Calculated properties

According to r2SCAN+rVV10, a gain peak (mostly the O-H stretch of hydrogen-bonded OH bonded to Ga) in the infrared difference spectrum (after less before, reacting groups only, field normal to the surface, 20 cm-1 line width) of the step O-H* + Si(OEt)4 → O-Si(OEt)3* + EtOH on amorphous InGaZnO4 with a surface OH density of 6.9 nm⁻² (1.2 nm² per periodic cell) (remark: not checked against measurements; one small patch, and a learned potential made the glass; the product may have lower forms) has an IR intensity gained per cell (single-line equivalent at equal height) of 42 km/mol. At the r2SCAN+rVV10 level, a gain peak (mostly the O-H stretch of OH bonded to three Mg) in the infrared difference spectrum (after less before, reacting groups only, field normal to the surface, 20 cm-1 line width) of the step O-H* + Hf(NMe2)4 → O-Hf(NMe2)3* + HNMe2 on hydroxylated MgO(111) surface (13.1 bridging OH/nm²) (0.9 nm² per periodic cell) (remark: not checked against measurements; the product may have lower forms) shows an IR intensity gained per cell (single-line equivalent at equal height) of 6.0 km/mol.